{"compound": "orthorhombic CsSbF4", "space_group": "No. 55", "system": "H at an interstitial site (H_{i})", "method": "DD-RSH-CAM", "transition level above valence band (+1/-1) [eV]": 4.85, "transition level below conduction band (+1/-1) [eV]": 3.26}